| Crystal | Space group | Case | Functional | Remark | Result | measured |
|---|---|---|---|---|---|---|
| Pd2GeSi | P4mm | - | DFT-r2SCAN | - | mean Fermi velocity 7.933 10⁵ m/s | - |
| monoclinic Ni4Co4Si3Ge | Pm | uniaxial strain ε = -2% along [010] | DFT-PBE | doubtful | density of states within about 0.4 eV of the Fermi level 0.757 states/eV per atom | - |
| trigonal PbAg2PI | P3m1 | - | rev-vdW-DF2 | - | lowest optical phonon at the zone centre (negative if imaginary) 34.61 cm⁻¹ | - |
| β-SnSe | Cmcm | -1% biaxial strain in the (010) plane | rev-vdW-DF2 | - | lowest optical phonon at the zone centre (negative if imaginary) -32.18 cm⁻¹ | - |
| monoclinic Sr4RhTaO8 (strontium rhodium tantalum oxide) | C2/m | +6.75% shear deformation between [100] and [010] | DFT-PBEsol | - | energy relative to the unstrained cell 11.85 meV/atom; shear stress 4.030 GPa | - |
| cubic V6Ni16Ge7 (vanadium nickel germanide) | Fm-3m | - | DFT-PBE | - | formation energy -0.24 eV/atom | - |
| Al2PAs | R3m | - | PW91 | - | mean electron effective mass 0.33 m_e | - |
| NiZnSn2 | P-3m1 | -1% biaxial strain in the (0001) plane | DFT-PBE | - | lattice constant a 4.199 Å; lattice constant c 5.103 Å; density 7.705 g/cm³; mean distance to the nearest neighbour 2.599 Å; shortest distance from Ni to its first shell of neighbours 2.551 Å; longest distance from Ni to its first shell of neighbours 2.647 Å | - |
| PbSiGe2 | P3m1 | - | PET-MAD-S 1.6 (machine-learned potential) | - | lowest optical phonon at the zone centre (negative if imaginary) 23.37 cm⁻¹ | - |
| CoCuAl2 | P4/mmm | -1.5% uniaxial strain along [100] | DFT-PBE | - | net magnetic moment 0.12 μB/atom | - |
| cubic potassium hexachlorohafnate | Fm-3m | - | HSE06@PBE | - | calculated smallest direct gap 5.649 eV | - |
| tetragonal Fe3Pt2 intermetallic | P4/mmm | - | DFT-PBE | - | net magnetic moment 1.84 μB/atom | - |
| orthorhombic Ga2NP | Pmn21 | - | PET-OMat-S (machine-learned potential) | without LO-TO splitting | highest zone-center phonon frequency 549 cm-1 | - |
| diamond cubic silicon | Fd-3m | - | DFT-PBEsol | - | lattice constant a 5.436 Å; density 2.323 g/cm³; mean distance to the nearest neighbour 2.354 Å | a = 5.431 Å (face-centred cubic), density = 2328 kg/m³ (diamond, 298 K) |
| monoclinic GaIn3N3Sb | Pm | - | PET-OMAD-S (machine-learned potential) | - | shear modulus (Hill average) 27.31 GPa; Young's modulus (Hill average) 71.98 GPa; Poisson's ratio (Hill average) 0.318; longitudinal speed of sound in a polycrystal 4.007 km/s; transverse speed of sound in a polycrystal 2.071 km/s; elastic Debye temperature 259.4 K | - |
| cubic lanthanum aluminate | - | +1.6% (001) biaxial strain, out-of-plane dimension fixed | r²SCAN+D4 | - | energy relative to the unstrained cell 7.873 meV/atom; mean in-plane stress, positive in tension 7.549 GPa | - |